Simulation summary

When TiMo3S5Te3 in P3m1 is calculated with r²SCAN+D3(BJ), the length of lattice vector a is 3.331 angstrom, the unit-cell edge length c is 25.84 angstrom, the density is 5.877 g/cm^3 and the average nearest-neighbour interatomic distance is 2.493 angstrom.
We ran r2SCAN on ordered Hg0.5Zn0.5Te in P-4m2 (under biaxial strain of -3% in the (001) plane) and found that its length of lattice vector a is 4.337 angstrom, its unit-cell edge length c is 6.605 angstrom, its density is 6.967 g/cm^3, its average nearest-neighbour interatomic distance is 2.685 angstrom, its shortest Hg–X distance (X in the first shell) is 2.814 angstrom and its largest Hg–ligand distance in the first coordination shell is 2.814 angstrom.
When LiScSn2O6 in R3 (-1.2% [0001] uniaxial strain) is calculated with HSE06, the length of lattice vector a is 5.308 angstrom, the unit-cell edge length c is 13.95 angstrom, the density is 5.636 g/cm^3, the average nearest-neighbour interatomic distance is 2.034 angstrom, the shortest Li–X distance (X in the first shell) is 2.064 angstrom and the largest Li–ligand distance in the first coordination shell is 2.064 angstrom.
When BaPdAs in P-6m2 is calculated with r2SCAN, the length of lattice vector a is 4.363 angstrom, the unit-cell edge length c is 4.769 angstrom, the density is 6.731 g/cm^3 and the average nearest-neighbour interatomic distance is 2.835 angstrom.
When InGaO3 in R32 is calculated with r2SCAN, the length of lattice vector a is 5.268 angstrom, the unit-cell edge length c is 13.91 angstrom, the density is 6.929 g/cm^3 and the average nearest-neighbour interatomic distance is 2.026 angstrom.
We ran HSE06+D3 on Sr2TeI2 in P-3m1 (under biaxial strain of +1% in the (0001) plane) and found that its length of lattice vector a is 4.804 angstrom, its unit-cell edge length c is 10.90 angstrom, its density is 4.241 g/cm^3, its average nearest-neighbour interatomic distance is 3.302 angstrom, its shortest Sr–X distance (X in the first shell) is 3.285 angstrom and its largest Sr–ligand distance in the first coordination shell is 3.367 angstrom.
When SrAu2In in R-3m is calculated with r2SCAN, the length of lattice vector a is 4.760 angstrom, the unit-cell edge length c is 15.50 angstrom, the density is 9.771 g/cm^3 and the average nearest-neighbour interatomic distance is 2.937 angstrom.
When Sc4AgAl3 in I4/mmm is calculated with r2SCAN, the length of lattice vector a is 4.786 angstrom, the unit-cell edge length c is 13.70 angstrom, the density is 3.901 g/cm^3 and the average nearest-neighbour interatomic distance is 2.938 angstrom.
We ran r2SCAN on HfTiGeSi3 in C2 and found that its length of lattice vector a is 4.969 angstrom, its cell parameter along the b axis is 8.536 angstrom, its unit-cell edge length c is 5.033 angstrom, its density is 6.853 g/cm^3, its average nearest-neighbour interatomic distance is 2.600 angstrom and its conventional unit cell angle β is 119.5 degrees.
We ran r2SCAN on LaGa2Ge2 in P-3m1 and found that its length of lattice vector a is 4.396 angstrom, its unit-cell edge length c is 6.812 angstrom, its density is 6.170 g/cm^3 and its average nearest-neighbour interatomic distance is 2.667 angstrom.
We ran r2SCAN on TiAuGa2 in P4/mmm and found that its length of lattice vector a is 4.066 angstrom, its unit-cell edge length c is 3.843 angstrom, its density is 10.04 g/cm^3, its average nearest-neighbour interatomic distance is 2.797 angstrom and its average distance from Ga to its 12 nearest neighbors is 2.823 angstrom.
We ran r2SCAN on ordered Sc0.75Ga0.25N in I4/mmm (under an applied pressure of 2.5 GPa) and found that its length of lattice vector a is 4.453 angstrom, its unit-cell edge length c is 8.812 angstrom, its density is 4.953 g/cm^3, its average nearest-neighbour interatomic distance is 2.194 angstrom, its shortest N–X distance (X in the first shell) is 2.172 angstrom and its largest N–ligand distance in the first coordination shell is 2.234 angstrom.
We ran rVV10 on VSeBr in P2_1/m and found that its length of lattice vector a is 6.113 angstrom, its cell parameter along the b axis is 3.686 angstrom, its unit-cell edge length c is 6.255 angstrom, its density is 4.944 g/cm^3, its average nearest-neighbour interatomic distance is 2.518 angstrom and its average distance from Br to its 3 nearest neighbors is 2.702 angstrom.
We ran rev-vdW-DF2 on AlGeTe in R-3m and found that its length of lattice vector a is 4.080 angstrom, its unit-cell edge length c is 35.49 angstrom, its density is 4.424 g/cm^3 and its average nearest-neighbour interatomic distance is 2.537 angstrom.
We ran r2SCAN on HgGaAlS3Se in P1 and found that its length of lattice vector a is 5.621 angstrom, its cell parameter along the b axis is 5.681 angstrom, its unit-cell edge length c is 6.478 angstrom, its density is 4.744 g/cm^3, its average nearest-neighbour interatomic distance is 2.329 angstrom and its shortest Hg–X distance (X in the first shell) is 2.566 angstrom.
We ran HSE06 on TlSbF4 in C2 (under biaxial strain of +2% in the (001) plane) and found that its length of lattice vector a is 8.024 angstrom, its cell parameter along the b axis is 5.352 angstrom, its unit-cell edge length c is 6.546 angstrom, its density is 4.960 g/cm^3, its average nearest-neighbour interatomic distance is 2.110 angstrom and its shortest F–X distance (X in the first shell) is 1.941 angstrom.
We ran r2SCAN on Al3PAs2 in Cmc2_1 and found that its length of lattice vector a is 11.87 angstrom, its cell parameter along the b axis is 6.855 angstrom, its unit-cell edge length c is 6.508 angstrom, its density is 3.282 g/cm^3 and its average nearest-neighbour interatomic distance is 2.401 angstrom.
We ran r2SCAN on HfSnO4 in Cmmm (under an applied pressure of 5 GPa) and found that its length of lattice vector a is 6.709 angstrom, its cell parameter along the b axis is 6.762 angstrom, its unit-cell edge length c is 3.183 angstrom, its density is 8.307 g/cm^3, its average nearest-neighbour interatomic distance is 2.054 angstrom and its shortest O–X distance (X in the first shell) is 2.045 angstrom.
We ran r2SCAN on TaNbW4Mo2 in P-4m2 and found that its length of lattice vector a is 4.514 angstrom, its unit-cell edge length c is 6.377 angstrom, its density is 15.35 g/cm^3 and its average nearest-neighbour interatomic distance is 2.763 angstrom.
We ran r2SCAN on Au2CdSiTe4 in I-42m and found that its length of lattice vector a is 6.327 angstrom, its unit-cell edge length c is 12.35 angstrom, its density is 7.019 g/cm^3 and its average nearest-neighbour interatomic distance is 2.641 angstrom.
When Y3AlN4 in R3m is calculated with r2SCAN, the length of lattice vector a is 3.572 angstrom, the unit-cell edge length c is 35.43 angstrom, the density is 4.450 g/cm^3 and the average nearest-neighbour interatomic distance is 2.125 angstrom.
When B11 TiAg is calculated with r2SCAN, the length of lattice vector a is 2.893 angstrom, the unit-cell edge length c is 8.183 angstrom, the density is 7.550 g/cm^3 and the average nearest-neighbour interatomic distance is 2.838 angstrom. As measured, TiAg (P4/nmm) has a = 4.11 Å (tP4).
When wurtzite CdS in P6_3mc (under an applied pressure of 1.5 GPa) is calculated with r2SCAN, the length of lattice vector a is 4.135 angstrom, the unit-cell edge length c is 6.723 angstrom, the density is 4.820 g/cm^3, the average nearest-neighbour interatomic distance is 2.527 angstrom, the shortest Cd–X distance (X in the first shell) is 2.527 angstrom and the largest Cd–ligand distance in the first coordination shell is 2.533 angstrom. As measured, CdS (P63mc) at ambient pressure has a density of 4.82 g/cm³ (300 K). As measured, CdS (hexagonal, P63mc) at ambient pressure has a = 4.136, c = 6.713 Å.
We ran r2SCAN on ordered Rb0.5K0.5O3 in C2/m and found that its length of lattice vector a is 7.518 angstrom, its cell parameter along the b axis is 5.486 angstrom, its unit-cell edge length c is 6.591 angstrom, its density is 2.697 g/cm^3, its average nearest-neighbour interatomic distance is 1.663 angstrom and its conventional unit cell angle β is 92.55 degrees.